Computed values

isolated neutral Ne–Kr atom pair, lowest electronic state found, head-on collision, by centre-of-mass energy / scalar-relativistic r2SCAN (remark: this method missed its lab check on noble gases' repulsion below 80 eV) / distance of closest approach r$_0$ at E = 1 eV 2.205 Å / distance of closest approach r$_0$ at E = 3 eV 1.912 Å / distance of closest approach r$_0$ at E = 10 eV 1.568 Å / distance of closest approach r$_0$ at E = 30 eV 1.218 Å / distance of closest approach r$_0$ at E = 100 eV 0.898 Å / distance of closest approach r$_0$ at E = 300 eV 0.676 Å
isolated neutral Si–Os atom pair, lowest electronic state found, head-on collision, by centre-of-mass energy / scalar-relativistic PBE0 (remark: not checked against measurements) / distance of closest approach r$_0$ at E = 300 eV 0.800 Å / distance of closest approach r$_0$ at E = 1000 eV 0.567 Å / distance of closest approach r$_0$ at E = 3000 eV 0.3976 Å
isolated neutral Cu–Mo atom pair, lowest electronic state found, head-on collision, by centre-of-mass energy / scalar-relativistic ωB97M-V (remark: not checked against measurements) / distance of closest approach r$_0$ at E = 1000 eV 0.605 Å / distance of closest approach r$_0$ at E = 3000 eV 0.4283 Å
an isolated pair of neutral In and Ir atoms, lowest electronic state found, head-on collision, by centre-of-mass energy / scalar-relativistic MP2 (remark: not checked against measurements; lacks spin-orbit coupling, which matters here) / distance of closest approach r$_0$ at E = 1 eV 1.943 Å / distance of closest approach r$_0$ at E = 3 eV 1.868 Å / distance of closest approach r$_0$ at E = 10 eV 1.710 Å / distance of closest approach r$_0$ at E = 30 eV 1.505 Å / distance of closest approach r$_0$ at E = 100 eV 1.243 Å
isolated neutral Li–Br atom pair, lowest electronic state found, head-on collision, by centre-of-mass energy / scalar-relativistic LDA (remark: not checked against measurements) / distance of closest approach r$_0$ at E = 1 eV 1.429 Å / distance of closest approach r$_0$ at E = 3 eV 1.361 Å / distance of closest approach r$_0$ at E = 10 eV 1.201 Å / distance of closest approach r$_0$ at E = 30 eV 0.961 Å / distance of closest approach r$_0$ at E = 100 eV 0.677 Å / distance of closest approach r$_0$ at E = 300 eV 0.4753 Å
isolated neutral Mg–Ag atom pair, lowest electronic state found, head-on collision, by centre-of-mass energy / scalar-relativistic PBE0 (remark: not checked against measurements) / distance of closest approach r$_0$ at E = 1000 eV 0.514 Å / distance of closest approach r$_0$ at E = 3000 eV 0.3437 Å
isolated neutral Mg–Mn atom pair, lowest electronic state found, head-on collision, by centre-of-mass energy / scalar-relativistic CCSD(T) (remark: not checked against measurements) / distance of closest approach r$_0$ at E = 300 eV 0.638 Å / distance of closest approach r$_0$ at E = 1000 eV 0.4244 Å / distance of closest approach r$_0$ at E = 3000 eV 0.2771 Å
an isolated pair of neutral Sc and In atoms, lowest electronic state found, head-on collision, by centre-of-mass energy / scalar-relativistic Hartree-Fock (remark: not checked against measurements) / distance of closest approach r$_0$ at E = 1 eV 2.390 Å / distance of closest approach r$_0$ at E = 3 eV 2.122 Å / distance of closest approach r$_0$ at E = 10 eV 1.781 Å / distance of closest approach r$_0$ at E = 30 eV 1.449 Å / distance of closest approach r$_0$ at E = 100 eV 1.114 Å / distance of closest approach r$_0$ at E = 300 eV 0.839 Å
isolated neutral Li–S atom pair, lowest electronic state found, head-on collision, by centre-of-mass energy / scalar-relativistic ωB97M-V (remark: not checked against measurements) / distance of closest approach r$_0$ at E = 1 eV 1.426 Å / distance of closest approach r$_0$ at E = 3 eV 1.329 Å / distance of closest approach r$_0$ at E = 10 eV 1.125 Å / distance of closest approach r$_0$ at E = 30 eV 0.846 Å / distance of closest approach r$_0$ at E = 100 eV 0.584 Å / distance of closest approach r$_0$ at E = 300 eV 0.3982 Å
isolated neutral N–Cr atom pair, lowest electronic state found, head-on collision, by centre-of-mass energy / scalar-relativistic r2SCAN (remark: not checked against measurements) / distance of closest approach r$_0$ at E = 1 eV 1.209 Å / distance of closest approach r$_0$ at E = 3 eV 1.162 Å / distance of closest approach r$_0$ at E = 10 eV 1.054 Å / distance of closest approach r$_0$ at E = 30 eV 0.902 Å / distance of closest approach r$_0$ at E = 100 eV 0.713 Å / distance of closest approach r$_0$ at E = 300 eV 0.540 Å
an isolated pair of neutral Kr and Pt atoms, lowest electronic state found, head-on collision, by centre-of-mass energy / scalar-relativistic Hartree-Fock (remark: not checked against measurements; lacks spin-orbit coupling, which matters here) / distance of closest approach r$_0$ at E = 1 eV 2.428 Å / distance of closest approach r$_0$ at E = 3 eV 2.028 Å / distance of closest approach r$_0$ at E = 10 eV 1.722 Å / distance of closest approach r$_0$ at E = 30 eV 1.466 Å / distance of closest approach r$_0$ at E = 100 eV 1.187 Å
isolated neutral Co–Cs atom pair, lowest electronic state found, head-on collision, by centre-of-mass energy / scalar-relativistic PBE0 (remark: not checked against measurements) / distance of closest approach r$_0$ at E = 1000 eV 0.628 Å / distance of closest approach r$_0$ at E = 3000 eV 0.4516 Å